crystal & symmetry & system & theory & mean outward NN displacement Δr around the defect [Å] & max. displacement of host atoms [Å] \\
\hline
ordered Zr$_{0.5}$Ti$_{0.5}$O$_2$ & #30 & neutral antisite Ti on the Zr sublattice, 24-atom host supercell & DFT-PBE & -0.090 & 0.150 \\
Hf2TaNbN4 & P3m1 & neutral Ta-on-Nb antisite, 32-atom cell & DFT (r2SCAN) & -0.018 & 0.020 \\